crystal, symmetry, method, remark, structural energy difference relative to the P42/m form [meV per atom]
palladium(II) sulfide, P63mc, GGA-PBEsol, doubtful: it includes the strain energy of another functional's geometry, 300.3
PdSe, F-43m, SCAN, doubtful: it includes the strain energy of another functional's geometry, 285.6